BaIn2Ga [No. 38] | PET-OMAD-S (machine-learned potential) (remark: without LO-TO splitting) | highest zone-center phonon frequency: 156 cm⁻¹
Ni4Al [No. 87] | PBEsol+DMFT | largest lasting moment of a d shell in the paramagnet: 0.152 μB | largest instantaneous moment of a d shell: 1.002 μB | mass enhancement of the quasiparticles: 1.683
IrRh [Pmmn], (001) surface, 10.8 Å film | r²SCAN | work function: 4.45 eV
ordered HfS1.4Se0.6, 2D sheet | HSE06 | ionization potential: 6.59 eV